At the PET-OMat-S (machine-learned potential) level, CoSnTi in P6₃/mmc (remark: without LO-TO splitting) shows a highest-frequency Γ mode without LO–TO splitting of 293 1/cm.